First-principles data

## LiB2CN in Pnma
AFQMC on cohesion (against r2SCAN) results
auxiliary-field quantum Monte Carlo correction to the cohesive energy: -0.04 eV per atom

## BeMgTe2 in I-42d
AFQMC on cohesion (against r2SCAN+rVV10) results
auxiliary-field quantum Monte Carlo correction to the cohesive energy: -0.15 eV per atom

## CuAg2AsS4 in I-42m
AFQMC on cohesion (against r2SCAN) results
auxiliary-field quantum Monte Carlo correction to the cohesive energy: 0.02 eV per atom

## AgBS2 in I-42d
AFQMC on cohesion (against r2SCAN) results
auxiliary-field quantum Monte Carlo correction to the cohesive energy: 0.02 eV per atom

## CuCaLi3Te3 in R3m
AFQMC on cohesion (against r2SCAN+rVV10) results
auxiliary-field quantum Monte Carlo correction to the cohesive energy: -0.18 eV per atom

## Mo2MgO7 in C2
AFQMC on cohesion (against r2SCAN) results
auxiliary-field quantum Monte Carlo correction to the cohesive energy: -0.03 eV per atom

## Ge2TeO6 in P-31m
AFQMC on cohesion (against r2SCAN) results
auxiliary-field quantum Monte Carlo correction to the cohesive energy: -0.01 eV per atom

## MoBeSiO6 in P1
AFQMC on cohesion (against r2SCAN) results
auxiliary-field quantum Monte Carlo correction to the cohesive energy: -0.05 eV per atom

## Li2SiTeO6 in R3
AFQMC on cohesion (against r2SCAN) results
auxiliary-field quantum Monte Carlo correction to the cohesive energy: 0.01 eV per atom

## In2AgAsS2 in I-4m2
AFQMC on cohesion (against r2SCAN+rVV10) results
auxiliary-field quantum Monte Carlo correction to the cohesive energy: -0.10 eV per atom

## Sc2Ti2O7 in C2/m
AFQMC on cohesion (against r2SCAN) results
auxiliary-field quantum Monte Carlo correction to the cohesive energy: -0.12 eV per atom

## AuAgS in P2_1/m
AFQMC on cohesion (against r2SCAN+rVV10) results
auxiliary-field quantum Monte Carlo correction to the cohesive energy: -0.22 eV per atom

## chalcopyrite CdGeAs2 in I-42d
AFQMC on cohesion (against r2SCAN+rVV10) results
auxiliary-field quantum Monte Carlo correction to the cohesive energy: -0.13 eV per atom

## CsBH4 in F-43m
AFQMC on cohesion (against r2SCAN) results
auxiliary-field quantum Monte Carlo correction to the cohesive energy: 0.00 eV per atom

## HgMoSe2 in P-6m2
AFQMC on cohesion (against r2SCAN+rVV10) results
auxiliary-field quantum Monte Carlo correction to the cohesive energy: 0.17 eV per atom

## LiKO2 in Cmme
AFQMC on cohesion (against r2SCAN) results
auxiliary-field quantum Monte Carlo correction to the cohesive energy: 0.01 eV per atom

## Be2O(CN2) in P-4m2
AFQMC on cohesion (against r2SCAN) results
auxiliary-field quantum Monte Carlo correction to the cohesive energy: -0.11 eV per atom

## CuLiP2N4 in I-4
AFQMC on cohesion (against r2SCAN) results
auxiliary-field quantum Monte Carlo correction to the cohesive energy: 0.03 eV per atom

## HgCdO2 in R-3m
AFQMC on cohesion (against r2SCAN+rVV10) results
auxiliary-field quantum Monte Carlo correction to the cohesive energy: -0.19 eV per atom

## Zn3Be3P4 in Pmm2
AFQMC on cohesion (against r2SCAN) results
auxiliary-field quantum Monte Carlo correction to the cohesive energy: -0.07 eV per atom

## Cs8TeSe3 in I4/mmm
AFQMC on cohesion (against r2SCAN) results
auxiliary-field quantum Monte Carlo correction to the cohesive energy: 0.05 eV per atom

## BaMg2O3 in Immm
AFQMC on cohesion (against r2SCAN) results
auxiliary-field quantum Monte Carlo correction to the cohesive energy: -0.07 eV per atom

## WMgN2 in R3m
AFQMC on cohesion (against r2SCAN) results
auxiliary-field quantum Monte Carlo correction to the cohesive energy: 0.27 eV per atom

## AlMg2NaS4 in I-4
AFQMC on cohesion (against r2SCAN+rVV10) results
auxiliary-field quantum Monte Carlo correction to the cohesive energy: -0.06 eV per atom